In₆Sb₂SeS₃ (Amm2) by AM05 → mean density of states in a window of roughly ±0.4 eV centred on E_F 0.322 states/eV per atom
MnReIr₁₀ (C2/m) by optPBE-vdW → mean density of states in a window of roughly ±0.4 eV centred on E_F 0.915 states/eV per atom, spin polarization around the Fermi energy 15.49 %, maximum local spin moment 2.655 μB
TaNbW₂Mo₈ (P1̄) by PBEsol → mean density of states in a window of roughly ±0.4 eV centred on E_F 0.515 states/eV per atom, Voigt–Reuss–Hill shear modulus 124.8 GPa, Young's modulus E in the Hill approximation 324.9 GPa, highest zone-center phonon frequency of the computed cell 274.9 cm⁻¹, mixing energy relative to NbWMo₄ and TaWMo₄ in the C2/m structure 0.163 meV per atom, Hill-averaged Poisson ratio 0.302
antiperovskite Ti₃InC (Pm3̄m) by r²SCAN → mean density of states in a window of roughly ±0.4 eV centred on E_F 0.697 states/eV per atom, Voigt–Reuss–Hill shear modulus 97.06 GPa, Young's modulus E in the Hill approximation 241.2 GPa, second-order elastic constant C11 306.1 GPa, second-order elastic constant C12 81.17 GPa, second-order elastic constant C44 87.96 GPa
TaFeNi2 (I4/mmm) by BEEF-vdW → mean density of states in a window of roughly ±0.4 eV centred on E_F 0.764 states/eV per atom, spin polarization around the Fermi energy -52.81 %, maximum local spin moment 1.892 μB
ZrTi₄NbN₆ (P3m1) by r2SCAN+SOC → mean density of states in a window of roughly ±0.4 eV centred on E_F 0.414 states/eV per atom
β-YAl3 (R-3m) by PBEsol → mean density of states in a window of roughly ±0.4 eV centred on E_F 0.343 states/eV per atom
MgRuO₄F (C2/m) by PBEsol → mean density of states in a window of roughly ±0.4 eV centred on E_F 0.501 states/eV per atom, spin polarization around the Fermi energy 39.11 %, maximum local spin moment 0.401 μB
FeIr3 (R-3m) by BLYP → mean density of states in a window of roughly ±0.4 eV centred on E_F 1.279 states/eV per atom, spin polarization around the Fermi energy 19.19 %, maximum local spin moment 2.608 μB
CoNi₃Si₈ (Pm3̄m), under uniaxial strain of -0.75% in the [110] direction by HISS → mean density of states in a window of roughly ±0.4 eV centred on E_F 0.094 states/eV per atom
RuCo2Ni2 (C2/m) by r²SCAN → mean density of states in a window of roughly ±0.4 eV centred on E_F 1.099 states/eV per atom, spin polarization around the Fermi energy -41.48 %, maximum local spin moment 1.956 μB
Zr6NiInGa (P-6) by HSE12 → mean density of states in a window of roughly ±0.4 eV centred on E_F 0.742 states/eV per atom, Voigt–Reuss–Hill shear modulus 65.29 GPa, Young's modulus E in the Hill approximation 165.1 GPa, highest zone-center phonon frequency of the computed cell 221.8 cm⁻¹, mixing energy relative to Zr₆NiIn₂ and Zr₆NiGa₂ in the P6̄2m structure -0.868 meV per atom, Hill-averaged Poisson ratio 0.265